DFT results

Ca2Pt3Sb in #166 / r2SCAN+D3(BJ) / cell volume per atom: 19.5 Å³ per atom
KAu2PSe4 in #23, P = 1.5 GPa / SOGGA / cell volume per atom: 24.7 Å³ per atom